Relaxed structures from a DFT study of Mn on Ga's site next to Sc on Ga's site in GaN (P63mc)

They can include metastable forms, forms that only their symmetry keeps from distorting, and reference structures, such as a clean host or a free molecule. Many lattices were held, and may come from another functional. Learned potentials proposed many of the starting structures, and made any amorphous part.

A supercell with the defect (76 Ga, 1 Mn, 78 N and 1 Sc atoms, net moment 4 μB), relaxed in HSE06:
156
Lattice="11.1438 -2.7574 5.1846 -1.592 -8.2721 10.3692 6.3679 -5.5148 -10.3692" pbc="T T T"
N 7.978 -6.481 -8.415
Ga 6.365 -7.364 -7.779
N 6.366 -7.355 -5.825
N 9.548 -7.358 -5.823
N 12.712 -7.355 -5.822
N 4.772 -4.601 -5.834
Ga 6.37 -9.192 -5.184
Ga 4.773 -6.439 -5.189
Ga 7.959 -6.439 -5.189
Ga 11.131 -6.433 -5.183
N 6.374 -9.188 -3.232
N 9.556 -9.191 -3.234
N 12.732 -9.194 -3.231
N 15.898 -9.236 -3.228
N 4.777 -6.434 -3.238
N 7.963 -6.432 -3.236
N 11.138 -6.432 -3.229
N 3.186 -3.677 -3.235
N 6.365 -3.687 -3.225
Ga 4.778 -10.092 -2.582
Ga 7.967 -10.111 -2.6
Ga 11.142 -10.114 -2.595
Ga 14.31 -10.134 -2.59
Ga 9.55 -7.354 -2.593
Ga 12.724 -7.356 -2.59
Ga 15.887 -7.411 -2.605
Ga 6.371 -7.347 -2.6
Ga 4.773 -4.6 -2.591
Ga 7.958 -4.597 -2.589
N 7.981 -10.11 -0.651
N 6.379 -7.334 -0.651
N 6.446 -12.882 -0.626
N 4.776 -10.071 -0.636
N 11.151 -10.11 -0.642
N 14.325 -10.115 -0.637
N 12.734 -7.352 -0.638
N 3.176 -7.333 -0.649
N 9.556 -7.349 -0.639
N 4.779 -4.599 -0.639
N 7.965 -4.589 -0.636
N 11.141 -4.592 -0.634
N 3.195 -1.85 -0.639
Mn 4.776 -12.028 -0.051
Ga 14.33 -11.952 0.003
Ga 7.997 -11.941 0.004
Ga 11.157 -11.947 -0.001
Ga 6.395 -9.176 -0.033
Ga 9.564 -9.186 -0.003
Ga 12.737 -9.19 -0.001
Ga 4.779 -6.438 -0.006
Ga 7.967 -6.426 -0.001
Ga 11.145 -6.43 0.002
Ga 14.327 -6.434 -0.005
Ga 3.188 -3.684 0
Ga 6.369 -3.677 -0.002
Ga 1.609 -0.931 0.005
N 4.773 -12.143 1.864
N 3.091 -9.144 1.914
N 6.46 -9.145 1.913
N 9.554 -14.708 1.952
N 7.967 -11.95 1.958
N 11.145 -11.945 1.953
N 14.324 -11.947 1.955
N 9.58 -9.185 1.951
N 12.741 -9.185 1.951
N 1.576 -6.418 1.954
N 4.779 -6.443 1.951
N 7.976 -6.414 1.952
N 11.148 -6.425 1.956
N 3.19 -3.692 1.953
N 6.368 -3.677 1.954
N 9.555 -3.665 1.963
Sc 4.776 -10.151 2.506
Ga 6.396 -12.927 2.578
Ga 9.559 -12.871 2.593
Ga 12.731 -12.868 2.587
Ga 7.996 -10.103 2.587
Ga 11.158 -10.108 2.593
Ga 14.329 -10.105 2.586
Ga 3.163 -7.335 2.584
Ga 6.391 -7.337 2.585
Ga 9.558 -7.347 2.591
Ga 12.737 -7.349 2.59
Ga 1.587 -4.589 2.592
Ga 4.781 -4.605 2.59
Ga 7.963 -4.586 2.595
Ga 11.145 -4.588 2.598
Ga 3.2 -1.861 2.593
Ga 6.365 -1.84 2.593
N 6.366 -12.873 4.534
N 9.545 -12.868 4.546
N 12.715 -12.866 4.537
N 1.586 -10.109 4.546
N 7.963 -10.109 4.544
N 11.143 -10.106 4.547
N 3.182 -7.355 4.541
N 6.367 -7.359 4.542
N 9.552 -7.351 4.545
N 12.733 -7.345 4.544
N 1.592 -4.595 4.546
N 4.775 -4.601 4.544
N 7.95 -4.605 4.547
N 14.252 -15.636 4.564
N 4.774 -10.122 4.585
N 11.143 -4.584 4.551
Ga 12.698 -14.697 5.191
Ga 4.773 -11.962 5.194
Ga 7.955 -11.947 5.179
Ga 11.132 -11.943 5.185
Ga 14.303 -11.933 5.153
Ga 3.18 -9.192 5.191
Ga 6.369 -9.195 5.191
Ga 9.552 -9.188 5.186
Ga 12.731 -9.182 5.184
Ga 1.594 -6.434 5.181
Ga 4.776 -6.439 5.18
Ga 7.956 -6.44 5.185
Ga 11.142 -6.428 5.184
Ga 3.186 -3.68 5.183
Ga 6.363 -3.678 5.184
Ga 9.536 -3.687 5.192
N 12.724 -14.706 7.145
N 7.949 -11.947 7.135
N 11.113 -11.945 7.139
N 3.181 -9.19 7.144
N 6.368 -9.196 7.144
N 9.546 -9.192 7.14
N 1.6 -6.432 7.134
N 4.778 -6.437 7.135
N 7.953 -6.449 7.139
N 11.138 -6.439 7.138
Ga 9.535 -12.867 7.779
Ga 12.698 -12.859 7.774
Ga 1.594 -10.113 7.779
Ga 4.774 -10.116 7.77
Ga 7.959 -10.112 7.781
Ga 11.136 -10.107 7.778
Ga 3.189 -7.354 7.778
Ga 6.364 -7.361 7.778
Ga 9.548 -7.358 7.78
Ga 0.018 -7.349 7.782
N 4.779 -10.114 9.727
N 7.964 -10.108 9.737
N 11.142 -10.109 9.735
N 3.209 -7.355 9.731
N 6.375 -7.356 9.732
N 9.554 -7.355 9.736
Ga 7.961 -11.943 10.376
Ga 11.141 -11.946 10.374
Ga 3.19 -9.193 10.365
Ga 6.367 -9.193 10.366
Ga 9.553 -9.19 10.382
N 11.147 -11.944 12.33
N 6.363 -9.19 12.321
N 9.555 -9.187 12.348
Ga 7.948 -10.102 12.968
